reaction H2* → 2 H* on Ru(0001) precovered with 1.9 dmpd per nm², 1.59 nm² cell, dmpd: 2,4-dimethylpentadienyl by optB88-vdW//rev-vdW-DF2 (remark: the same calculation in rev-vdW-DF2 missed its lab check on clean surfaces' barriers; the clean surface's cell may differ in width) => ETS(covered) − ETS(clean), both relative to the gas phase 0.22 eV
gas-phase dissociative electron attachment e⁻ + V(NEtMe)3 → V(NEtMe)2⁻ + NEtMe by r2SCAN-D4//ωB97X-D3(BJ) (remark: not checked against measurements) => 0 K thermochemical limit for the reaction 2.71 eV
gaseous Ge(guan)2, guan: N,N'-diisopropyl-2-dimethylamidoguanidinato by PBE0-D3(BJ) => shortest Ge-N bond in the coordination sphere of the central atom 1.979 Å, longest germanium-nitrogen distance from centre to ligand 2.405 Å, central Ge atomic charge from intrinsic atomic orbitals 0.53 e, q(Ge) of the central atom from Bader analysis 1.17 e
a-InGaZnO₄ model prepared by cooling at 3 K/ps, O atom (bonded to 2 In and 1 Ga; 2.02 Å from the defect) at interstitial H (charge +1; as a hydroxyl; nearest metals Zn at 2.6 Å, Ga at 2.6 Å, Zn at 2.7 Å, In at 2.8 Å and In at 3.2 Å) by LAK on r2SCAN geometries (remark: such values missed their lab check; a learned potential made the glass; includes a lasting rearrangement of the glass) => oxygen-17 quadrupolar coupling C_Q 4.15 MHz